First-principles data

Sc3Zr2Bi3 in P63/mcm / r2SCAN meta-GGA / electronic density of states at the Fermi level N(EF): 0.46 per eV per atom
Mg₂FeNi₅B₂ in P4/mbm, #127 / r2SCAN meta-GGA / electronic density of states at the Fermi level N(EF): 0.48 per eV per atom
PuPd₅Al₂ in I4/mmm, #139 / r2SCAN meta-GGA / electronic density of states at the Fermi level N(EF): 0.27 per eV per atom
CuHgInTe₃ in Cm, #8 / r²SCAN+rVV10 / electronic density of states at the Fermi level N(EF): 0.002 per eV per atom
TiVB₂ in Amm2, #38 / r2SCAN meta-GGA / electronic density of states at the Fermi level N(EF): 0.47 per eV per atom
W₆Mo₂Cr in Fmmm, #69 / r2SCAN meta-GGA / electronic density of states at the Fermi level N(EF): 0.46 per eV per atom
Ba₆Pt₃Au in P2₁/m, #11 / r2SCAN meta-GGA / electronic density of states at the Fermi level N(EF): 0.61 per eV per atom
Fe₂Ni₈Rh in C2/m, #12 / r2SCAN meta-GGA / electronic density of states at the Fermi level N(EF): 0.86 per eV per atom
Ca₃Ga₂Ge₂ in C2/m, #12 / r2SCAN meta-GGA / electronic density of states at the Fermi level N(EF): 0.29 per eV per atom
Ti2Mn2Ir2GaGe in P-4m2 / r2SCAN meta-GGA / electronic density of states at the Fermi level N(EF): 0.68 per eV per atom
Ni₅Ga in Cmmm, #65 / r2SCAN meta-GGA / electronic density of states at the Fermi level N(EF): 0.74 per eV per atom
WRh2Ir in Amm2 / r2SCAN meta-GGA / electronic density of states at the Fermi level N(EF): 0.71 per eV per atom
YZr₂Pb in Cmcm, #63 / r2SCAN meta-GGA / electronic density of states at the Fermi level N(EF): 0.45 per eV per atom
La₂YAg₆ in P6/mmm, #191 / r2SCAN meta-GGA / electronic density of states at the Fermi level N(EF): 0.76 per eV per atom
MgAl in Pmma, #51 / r2SCAN meta-GGA / electronic density of states at the Fermi level N(EF): 0.35 per eV per atom
Ba3Sr8Ca in P-31m / r2SCAN meta-GGA / electronic density of states at the Fermi level N(EF): 1.09 per eV per atom
La₂Co₂Si₂C in C2/m, #12 / r2SCAN meta-GGA / electronic density of states at the Fermi level N(EF): 0.50 per eV per atom
Y₂Ni₄ZnSi₃ in P-4m2, #115 / r2SCAN meta-GGA / electronic density of states at the Fermi level N(EF): 0.55 per eV per atom
ScHf₂Si₂ in P4/mbm, #127 / r2SCAN meta-GGA / electronic density of states at the Fermi level N(EF): 0.64 per eV per atom
BaMnN₃ in Cmcm, #63 / r2SCAN meta-GGA / electronic density of states at the Fermi level N(EF): 0.18 per eV per atom
Rh₂Ta₉S₆ in P-62m, #189 / r2SCAN meta-GGA / electronic density of states at the Fermi level N(EF): 0.38 per eV per atom
La₈RuIr₅ in I-4, #82 / r2SCAN meta-GGA / electronic density of states at the Fermi level N(EF): 0.60 per eV per atom
Ca16Mg12Ga in Cm / r2SCAN meta-GGA / electronic density of states at the Fermi level N(EF): 0.78 per eV per atom
Ca₂PtZn₇ in P-4m2, #115 / r2SCAN meta-GGA / electronic density of states at the Fermi level N(EF): 0.42 per eV per atom